{"formula": "single NbOI2-type layer of TaOClI placed with Cl at the top and I at the bottom", "case": "initialized with a polar distortion and relaxed", "xc": "r2SCAN+rVV10", "remark": "this method missed its lab check; it has no polar well", "polar displacement of the metal sublattice along the M–O chain axis [Å]": 0.000}